Formula	Symmetry	Method	Formation energy [eV per atom]
V5CN4	#166	DFT (PBEsol)	-1.1
Ti2ZrS3Se3	#8	rev-vdW-DF2	-1.4